[HSE06 hybrid DFT] Ca8N2P2TeSe (Amm2): calculated energy band gap = 1.6 eV
[optB88-vdW] lonsdaleite Ge, uniaxial strain ∥ [1-100]: +1%: calculated energy band gap = 0.0 eV
[HSE06 hybrid DFT] Al8P4As3Sb (P3m1): calculated energy band gap = 1.0 eV
[r2SCAN0] CdHg2ZnTe4 (P3m1): calculated energy band gap = 1.5 eV